Calculated properties

When ZnAg3 (Pm-3m) is calculated with LDA (remark: without LO-TO splitting), the highest optical phonon frequency at Γ is 189 cm-1.
When YSF (yttrium fluorosulfide) (Pnma, orthorhombic) (ε_biax = -3% in the (001) plane) is calculated with PBEsol (remark: without LO-TO splitting), the highest optical phonon frequency at Γ is 457 cm-1.
When HfPb2GeO8 (Cmmm, orthorhombic) is calculated with r2SCAN (remark: without LO-TO splitting), the highest optical phonon frequency at Γ is 736 cm-1.
When ScAgCuIn (F-43m) is calculated with SevenNet-l3i5 (machine-learned potential) (remark: without LO-TO splitting), the highest optical phonon frequency at Γ is 173 cm-1.
We ran LDA on Ba2Sc2O5 (P4/mmm, tetragonal) (pressure: 6 GPa) (remark: without LO-TO splitting) and found that its highest optical phonon frequency at Γ is 809 cm-1.
We ran SevenNet-l3i5 (machine-learned potential) on Sn4GeSi3 (R3m) (+6.75% shear strain between [1-100] and [0001]) (remark: without LO-TO splitting) and found that its highest optical phonon frequency at Γ is 400 cm-1.
When Zr3Ti6CN2 (C2/m, monoclinic) (ε_biax = +1.6% in the (001) plane) is calculated with PBEsol (remark: without LO-TO splitting), the highest optical phonon frequency at Γ is 662 cm-1.
When RhScBr6 (C2) (on the lattice of RhAlBr6) is calculated with r2SCAN+D3(BJ) (remark: without LO-TO splitting), the highest optical phonon frequency at Γ is 282 cm-1.
When Cs2Rb2OAt2 (I4/mmm, tetragonal) is calculated with PET-MAD-S 1.6+D3(BJ) (machine-learned potential) (remark: without LO-TO splitting), the highest optical phonon frequency at Γ is 225 cm-1.
We ran HSE06 on CaFeO3 (calcium ferrate(IV)) (Pm-3m, cubic) (lattice parameters set to BaFeO3 values) (remark: without LO-TO splitting) and found that its highest optical phonon frequency at Γ is 459 cm-1.
We ran PBEsol on Sc5Cr (Cmmm, orthorhombic) (remark: not the ground state; without LO-TO splitting) and found that its highest optical phonon frequency at Γ is 246 cm-1.
We ran SevenNet-l3i5 (machine-learned potential) on NiAlGe (F-43m, cubic) (remark: without LO-TO splitting) and found that its highest optical phonon frequency at Γ is 278 cm-1.